DFT results

r2SCAN run on WMoPd4 (P4/mmm), +1.5% shear strain between [001] and [110] finished: D(E) averaged from about 0.2 eV below to about 0.2 eV above EF = 0.719 states/eV per atom, E(ε) − E(0) = 1.197 meV per atom, shearing stress = 1.689 GPa
PBEsol run on Ca₂In₆SiGe (#38) finished: D(E) averaged from about 0.2 eV below to about 0.2 eV above EF = 0.364 states/eV per atom